Calculated properties

crystal  space group  theory  remark  result
CsNa2NbSe4  I-42m, No. 121  r2SCAN  without LO-TO splitting  maximum zone-center phonon frequency (no LO-TO splitting) 311 cm⁻¹
BaMgZn5P2  P4/mmm, No. 123  PBEsol  doubtful  electronic DOS in a window of about ±0.2 eV centered on the Fermi energy 0.329 states/eV per atom